Simulation summary

Task: estimate the r²SCAN result for monoclinic VPdGe2 (P21/m).
Answer: G 65 GPa and E 166 GPa

Q: What does r2SCAN+U give for triclinic Ca8Ti5Re3O24 (P-1)?
A: The G is 101 GPa and the E is 258 GPa.

Q: What does r2SCAN+rVV10 give for MgB4O7 (Pmn21)?
A: The G is 114 GPa and the E is 255 GPa.

Q: What does r²SCAN give for Mg2C3 (Pnnm)?
A: The G is 49 GPa and the E is 127 GPa.

Task: estimate the r2SCAN+U result for rutile MoO2 (P42/mnm).
Answer: G 99 GPa and E 263 GPa

Q: What does r²SCAN give for monoclinic Ca2(CN2)Cl2 (C2/m)?
A: The G is 25 GPa and the E is 64 GPa.

Q: What does r²SCAN give for Ti7Mn8Sn5 (I4/m)?
A: The G is 40 GPa and the E is 106 GPa.

Task: estimate the r²SCAN result for GaTaO4 (I41/a).
Answer: G 90.3 GPa and E 242 GPa

Q: What does r2SCAN+U give for orthorhombic SrFeMoO4 (Pmc21)?
A: The G is 84 GPa and the E is 216 GPa.

Q: What does r²SCAN give for tetragonal BaNb5O8 (P4/m)?
A: The G is 93 GPa and the E is 239 GPa.

Task: estimate the r2SCAN+rVV10 result for trigonal TiSe2 (titanium diselenide) (P-31m).
Answer: G 48 GPa and E 122 GPa

Task: estimate the PBEsol result for 211 MAX phase chromium aluminum carbide.
Answer: G 147 GPa and E 355 GPa
In the lab, it shows a shear modulus of 116 GPa (211 MAX phase) and a Young's modulus of 285 GPa (ceramic).